When CuGaNi2 (I-4m2, no. 119) is calculated with r²SCAN, the phonon-limited basal-plane resistivity at 300 K is 8.072 micro-ohm cm, the 300 K lattice-scattering resistivity along c is 5.064 micro-ohm cm, the electron-phonon coupling parameter is 0.176 and the electron MFP at 300 K is 13.05 nm.

When Au2Al2SeS3 (Cm) is calculated with SCAN (remark: doubtful: it includes the strain energy of another functional's geometry), the ΔEf is -0.7 eV per atom.

We ran GGA-PBEsol on Si3Sn2 (R3m, no. 160) and found that its cell volume per atom is 25 Å^3/atom.

When Mg4SSe2Te (P-4m2, no. 115) is calculated with r2SCAN+rVV10, the me* is 0.23 m_0.

When AuGaZr6 (Pm-3, no. 200) is calculated with HSE (remark: doubtful: it includes the strain energy of another functional's geometry), the ΔEf is -0.3 eV per atom.

We ran GGA-PBEsol on Ag2AuY3 (P-3m1, no. 164) (remark: without LO-TO splitting) and found that its maximum zone-center phonon frequency (no LO-TO splitting) is 147 1/cm.

When GeSi5 (I-4m2, no. 119) is calculated with QSGW, the calculated lowest direct bandgap is 1.294 eV.

We ran HSE06+D3 on TiZr3SSe7 (P3m1) (+1% biaxial strain in the (0001) plane) and found that its cell parameter a is 3.744 Å, its unit-cell edge length c is 24.83 Å, its density is 4.995 g cm⁻³, its average nearest-neighbor distance is 2.637 Å, its minimum first-shell distance around Se is 2.589 Å and its distance from Se to its farthest first-shell neighbor is 2.691 Å.